Computed values

HSEsol gives Hf2NbCN2 (space group I4mm) a density of states within about 0.2 eV of the Fermi level of 0.255 states/eV per atom.
r2SCAN+D3(BJ) predicts that the (112̄0) surface of CaYPd₄Al₂ (space group P6̄m2) (10.8 Å thin film) has a density of states within about 0.2 eV of the Fermi level of 0.500 states/eV per atom.
HSE06+D3(BJ) predicts that a sheet of Ni2SnTe2 (space group P63/mmc) (3 layers) has a density of states within about 0.2 eV of the Fermi level of 0.441 states/eV per atom.
optB88-vdW predicts that the (110) surface of MgIrRhAl (space group F4̄3m) (4.3 Å thin film) has a density of states within about 0.2 eV of the Fermi level of 1.037 states/eV per atom.
r²SCAN gives the (112̄0) surface of CuGeAsSe (space group R3m) (5.9 Å thin film) (remark: doubtful) a density of states within about 0.2 eV of the Fermi level of 0.456 states/eV per atom.
HSE06 gives the (112̄0) surface of BaInGe (space group P3m1) (4.6 Å thin film) a density of states within about 0.2 eV of the Fermi level of 0.775 states/eV per atom.
LDA gives the (101̄0) surface of Y₂RuIn₃ (space group P6₃/mmc) (10.0 Å thin film) a density of states within about 0.2 eV of the Fermi level of 0.791 states/eV per atom.
LDA gives the (100) surface of PuCu₂Si₂ (space group I4/mmm) (5.9 Å thin film) (remark: not the ground state) a density of states within about 0.2 eV of the Fermi level of 2.120 states/eV per atom, a spin polarisation near the Fermi level of 78.64 % and a largest spin moment on one atom of 5.099 μB.